With transition-state theory on optB88-vdW//r2SCAN+rVV10, we obtain for the reaction OH* + PhPO3H2 → C6H6O3P* + H2O (PhPO3H2 = phenylphosphonic acid) on amorphous Al₂O₃ with 7.2 OH/nm² (1.11 nm² cell, gas at 10 Pa) (remark: not checked against measurements; one patch of a glass that a learned potential made; the slab has a lower form; with estimated vibrations) a Arrhenius activation energy of desorption of the gaseous product (250 °C) of 0.96 eV and a log10 of the rate constant of desorption of the gaseous product in s⁻¹ (250 °C) of 7.2.
Calculations on the reaction [C2H3O2]* + HfCl4 → Cl* + [C2H3O2]HfCl3* at a full inhibitor layer of acetic acid (bound by AcOH → C2H3O2* + ½ H2; 5.6 per nm²) on TiN(100) (clean surface) (1.78 nm² cell) with optB88-vdW//r2SCAN+rVV10 (remark: not checked against measurements; from a constrained structure, not a true saddle) yield a transition-state energy (relative to the separated reactants) of 0.87 eV and an activation barrier (from the adsorbed state) of 1.36 eV.